Calculated properties

## free-standing slab model of the anatase (I41/amd) TiO2 (001) surface containing 6 cation layers, 2×2 cell, with 3 HF taken up on each face per 57 Å² cell
r2SCAN+rVV10 results
remark: not checked against measurements
diagonal component of the surface stress tensor along the 7.55 Å cell edge (tension positive): 0.11 N/m
diagonal component of the surface stress tensor perpendicular to the 7.55 Å lattice vector (tension taken as positive): 1.51 N/m
absolute shear surface stress along the 7.55 Å lattice vector: 0.00 N/m